Task: estimate the r2SCAN result for Ba2Ni3As4 (Fmmm).
Answer: E_f -0.71 eV atom⁻¹

Task: estimate the r2SCAN result for ZrTiZnGa (I-4m2).
Answer: E_f -0.42 eV atom⁻¹

Q: What does r2SCAN give for LiSi2As3 (Cc)?
A: The E_f is -0.27 eV atom⁻¹.

Q: What does r2SCAN give for Ti12RhIn3 (P4/mmm)?
A: The E_f is -0.23 eV atom⁻¹.

Task: estimate the r²SCAN+rVV10 result for NaGa5I6 (C2/m).
Answer: E_f -0.47 eV atom⁻¹

Q: What does r2SCAN give for Cu2RhSn (P4/mmm)?
A: The E_f is -0.15 eV atom⁻¹.

Task: estimate the r²SCAN+rVV10 result for Ba2BiMgS5 (Cmc21).
Answer: E_f -1.53 eV atom⁻¹

Q: What does r2SCAN give for Ca2PtH4 (Pmmn)?
A: The E_f is -0.70 eV atom⁻¹.

Q: What does r2SCAN give for Co3Ni4Rh (C2/m)?
A: The E_f is 0.03 eV atom⁻¹.

Q: What does r2SCAN give for CeIr3 (P63/mmc)?
A: The E_f is -0.66 eV atom⁻¹.

Q: What does r²SCAN+rVV10 give for C12H10N4O6 (C2/c)?
A: The E_f is -0.07 eV atom⁻¹.

Task: estimate the r2SCAN result for La2Pt4InSn3 (P-4m2).
Answer: E_f -0.97 eV atom⁻¹

Task: estimate the r2SCAN result for V12CrAl3 (Pmmm).
Answer: E_f -0.13 eV atom⁻¹

Q: What does r²SCAN+rVV10 give for C12H12Cl4CuN2 (P-1)?
A: The E_f is -0.21 eV atom⁻¹.

Q: What does r2SCAN give for VMn2Rh3 (Pmmm)?
A: The E_f is -0.45 eV atom⁻¹.

Task: estimate the r2SCAN result for MgAg2Au3 (Cmmm).
Answer: E_f -0.26 eV atom⁻¹